First-principles data

We ran r2SCAN+rVV10 on cubic dimagnesium germanide (at 1 gigapascals) and found that its V/N is 21 A^3/atom. We ran vdW-DF-C09 on alpha-lithium metaaluminate (uniaxial [1-100] strain of +0.8%) (remark: without LO-TO splitting) and found that its highest optical phonon frequency at Γ is 719 cm-1. When Nb4C3Hf [P63/mmc] is calculated with DFT-LDA, the density of states within about 0.4 eV of the Fermi energy is 0.567 states/eV per atom. We ran GGA-PBE on HfNb2TiO8 [Cmm2, No. 35] (uniaxial [001] strain of +3%) (remark: doubtful) and found that its density of states within about 0.4 eV of the Fermi energy is 0.577 states/eV per atom. We ran GGA-PBE on Ba2ZrHfO6 [Fm-3m, No. 225] (in the Ba2ZrTiO6 lattice) and found that its mean NN distance is 2.226 Å and its average of the 6 shortest interatomic distances from the Hf site is 2.052 Å. We ran HSE03 on Mg3SeTe2 [P-6m2, No. 187] and found that its theoretical minimum direct energy gap is 1.682 eV. We ran GGA-PBE on ScCu2InO4 [C2/m, No. 12] (remark: doubtful) and found that its hole effective mass (harmonic mean over directions) is 3.721 m_0. We ran PET-OMat-S+D3(BJ) (machine-learned potential) on Sr3SbCl3 [Pm-3m, No. 221] and found that its speed of sound (longitudinal, polycrystalline) is 4.030 km s⁻¹, its aggregate shear-wave velocity VS is 2.369 km s⁻¹ and its Debye characteristic temperature from elastic data is 239.6 K.